DFT results

silicon, nearest-neighbor Fᵢ–Se(Si) pair, μ_tot(q = +1) = 0 μB, μ_tot(q = 0) = 1 μB
functional: HSE06
remark: it has rearranged away from the named sites; depends on the cell's size; from an extrapolated curve; such barriers missed their lab check, and real ones can be far lower
classical electron capture barrier at charge +1 from the configuration coordinate diagram: 0.03 eV

monoclinic HfO2 (P21/c), N on O's site next to a vacancy of O, on the O site with 4 Hf neighbours at a mean 2.20 Å and the O site with 3 Hf neighbours at a mean 2.08 Å, net spin 1 μB at charge 0 and 0 μB at charge -1, in a metastable form at charge -1
functional: r2SCAN
remark: the host also self-traps holes; such barriers missed their lab check, and real ones can be far lower
classical activation energy for hole capture at charge -1, from the CC diagram: 2.09 eV
Marcus activation energy for hole capture by the defect in charge state -1: 2.20 eV

gallium(III) nitride, nearest-neighbor V(Ga)–P(N) pair, μ_tot(q = 0) = 1 μB, μ_tot(q = -1) = 0 μB
functional: DD-r2SCAN
remark: the same atoms are lower as another defect; it has rearranged away from the named sites; a lower electronic state was found; the carrier changes its orbital on the way; a real capture probably passes through an excited state; one vibration describes it poorly; from an extrapolated curve; such barriers missed their lab check, and real ones can be far lower
classical electron capture barrier at charge 0 from the configuration coordinate diagram: 1.86 eV

4H-silicon carbide (No. 186), nearest-neighbor Sc(Si)–O(C) pair, hk pair with h on the C sublattice and k on the Si sublattice, net magnetic moment 1 μB when the charge is 0 and 0 μB when it is -1
functional: HISS
remark: from an extrapolated curve; such barriers missed their lab check, and real ones can be far lower
classical activation energy for hole capture at charge -1, from the CC diagram: 2.44 eV

monoclinic gallium(III) oxide, Mo(Ga), Ga site surrounded by 4 O atoms averaging 1.84 Å away, m_tot(q = +3) = 0 μB, m_tot(q = +2) = 1 μB, q = +2 not in its ground-state configuration
functional: HISS
remark: such barriers missed their lab check, and real ones can be far lower
classical electron capture barrier at charge +3 from the configuration coordinate diagram: 0.93 eV
nonradiative electron capture barrier in the Marcus approximation, charge state +3 before capture: 0.67 eV

cubic Y2O3 (Ia-3), N on O's site, net spin 1 μB at charge +2 and 0 μB at charge +1
functional: HISS
remark: one charge is never the lowest (negative U); the spin is unsure; the host also self-traps holes; such barriers missed their lab check, and real ones can be far lower
classical activation energy for hole capture at charge +1, from the CC diagram: 0.29 eV
Marcus activation energy for hole capture by the defect in charge state +1: 0.30 eV